When Zn-Si co-doped wurtzite GaN with 8.33% Zn and 8.33% Si on the cation sites ((0001) film, equibiaxial strain 0%, one SQS realization (Ga40Zn4Si4N48), lowest unconstrained path found for polarization switching in 48 f.u.) is calculated with r2SCAN (remark: not checked against measurements), the energy barrier to polarisation reversal, ΔEb is 102.8 meV per formula unit. When polar orthorhombic (Pca21) Hf0.5Zr0.5O2 with Sr on 6.25% of the cation sites and compensating vacancies on 3.12% of the O sites ((111) film at 0% biaxial strain, one quasi-random Hf15Zr15Sr2O62 cell, uniform polarization reversal with oxygen crossing the cation planes, through Pbcm) is calculated with LDA (remark: not checked against measurements), the energy barrier to polarisation reversal, ΔEb is 134.2 meV per formula unit, the reaction energy of polarization switching, E_final − E_initial, without dopant rearrangement is 0.4 meV per formula unit and the spontaneous polarization Ps (half the switched charge along c) is 62.5 μC/cm². We ran r2SCAN on the polar Pca2₁ phase of Hf0.75Zr0.25O2 with 6.25 cat.% Gd and compensating vacancies on 1.56% of O sites (zero pressure, single Hf23Zr7Gd2O63 SQS realization, lowest switching path found with all atoms free to move independently, 32 f.u.) (remark: not checked against measurements) and found that its energy barrier to polarisation reversal, ΔEb is 52.3 meV per formula unit. When Sr/W co-substituted Pca2₁ HfO2 (Sr on 6.25% of cation sites, W on 6.25% of cation sites) (zero pressure, single Hf28Sr2W2O64 SQS realization, lowest switching path found with all atoms free to move independently, 32 f.u.) is calculated with r²SCAN+rVV10 (remark: not checked against measurements; the saddle is unconfirmed), the energy barrier to polarisation reversal, ΔEb is 21.3 meV per formula unit. When O-doped wurtzite AlN with O on 6.25% of anion sites and charge-compensating vacancies on 2.08% of cation sites ((0001) film at 0% biaxial strain, Al47N45O3 cell, lowest unconstrained path found for polarization reversal in 48 formula units) is calculated with PBEsol (remark: not checked against measurements), the energy barrier to polarisation reversal, ΔEb is 81.7 meV per formula unit. We ran r2SCAN on Ca-Hf co-doped wurtzite Al0.75Sc0.25N with 8.33% Ca and 8.33% Hf on the cation sites (zero pressure, single Al28Sc12Hf4Ca4N48 SQS realization, lowest switching path found with all atoms free to move independently, 48 f.u.) (remark: not checked against measurements) and found that its energy barrier to polarisation reversal, ΔEb is 51.2 meV per formula unit. We ran r²SCAN+rVV10 on Zn-Si co-doped wurtzite Al0.67Sc0.33N with 2.08% Zn and 2.08% Si on the cation sites (zero pressure, single Al30Sc16SiZnN48 SQS realization, lowest switching path found with all atoms free to move independently, 48 f.u.) (remark: not checked against measurements) and found that its energy barrier to polarisation reversal, ΔEb is 61.6 meV per formula unit. When the polar Pca2₁ phase of HfO2 with 6.25 cat.% Gd and compensating vacancies on 1.56% of O sites ((001) film, equibiaxial strain -2%, one SQS realization (Hf30Gd2O63), lowest unconstrained path found for polarization switching in 32 f.u.) is calculated with HSE06 on r²SCAN+rVV10 geometries (remark: not checked against measurements; the path passes a structure below both polar states), the energy barrier to polarisation reversal, ΔEb is 30.9 meV per formula unit. When Mg-Si co-doped wurtzite AlN with 16.7% Mg and 16.7% Si on the cation sites (Al32Mg8Si8N48 SQS (one configuration), (0001) film strained biaxially by 0%, homogeneous +P to -P or reverse switching through the layered hexagonal structure) is calculated with LDA (remark: not checked against measurements), the energy barrier to polarisation reversal, ΔEb is 400.7 meV per formula unit, the reaction energy of polarization switching, E_final − E_initial, without dopant rearrangement is 0.6 meV per formula unit and the spontaneous polarization Ps (half the switched charge along c) is 135.5 μC/cm². We ran r²SCAN+rVV10 on the polar Pca2₁ phase of HfO2 with 6.25 cat.% Ca and compensating vacancies on 3.12% of O sites ((111) film, equibiaxial strain 0%, one SQS realization (Hf30Ca2O62), lowest unconstrained path found for polarization switching in 32 f.u.) (remark: not checked against measurements) and found that its energy barrier to polarisation reversal, ΔEb is 28.0 meV per formula unit. When polar orthorhombic (Pca21) HfO2 with Y on 12.5% of the cation sites and W on 6.25% of the cation sites (stress-free, one quasi-random Hf26Y4W2O64 cell, uniform polarization reversal with oxygen crossing the cation planes, through Pbcm) is calculated with r2SCAN (remark: not checked against measurements), the energy barrier to polarisation reversal, ΔEb is 189.6 meV per formula unit, the reaction energy of polarization switching, E_final − E_initial, without dopant rearrangement is 1.8 meV per formula unit and the spontaneous polarization Ps (half the switched charge along c) is 72.9 μC/cm². When Zn-Si co-doped wurtzite AlN with 16.7% Zn and 16.7% Si on the cation sites ((0001) film, equibiaxial strain +1%, one SQS realization (Al32Zn8Si8N48), lowest unconstrained path found for polarization switching in 48 f.u.) is calculated with PBEsol (remark: not checked against measurements), the energy barrier to polarisation reversal, ΔEb is 88.1 meV per formula unit.